Calculated properties

[SevenNet-l3i5 (machine-learned potential)] Y₃ZnGa₂ (P4/mmm): E_form = -0.5 eV atom⁻¹
[PET-OMAD-S (machine-learned potential)] YSc₂N₃ (Pmmn): E_form = -2.0 eV atom⁻¹
[HSE06 hybrid DFT] Au₄In₃Sn₃ (P3m1): E_form = -0.2 eV atom⁻¹
[DFT (PBEsol)] CaMg₅Se₆ (C2/m): E_form = -1.4 eV atom⁻¹
[r2SCAN meta-GGA] In₆Al₂PtO₈ (Fm-3m): E_form = -2.0 eV atom⁻¹
[r2SCAN meta-GGA] MgHfZrAg (P4mm): E_form = -0.1 eV atom⁻¹
[r2SCAN meta-GGA] Rb₂TeCl₆ (I4/m): E_form = -1.5 eV atom⁻¹; vs measured: Rb2TeCl6 (Fm-3m): formation enthalpy = -1237 kJ/mol (single crystal, 298 K)
[r²SCAN+D3(BJ)-ATM] ScPdCu (Cmcm): E_form = -0.6 eV atom⁻¹
[DFT (PBEsol)] TaTiPtAl3 (P63mc): E_form = -0.6 eV atom⁻¹
[N12] Sc₅Ru₄In (P4/mmm) (remark: doubtful: it includes the strain energy of another functional's geometry): E_form = -0.5 eV atom⁻¹
[HSE06 hybrid DFT] Sc₃CuZn₃Si₂ (P-62m) (remark: doubtful: it includes the strain energy of another functional's geometry): E_form = -0.6 eV atom⁻¹
[SCAN+rVV10] CsAsH₂ (Cm) (remark: doubtful: it includes the strain energy of another functional's geometry): E_form = -0.3 eV atom⁻¹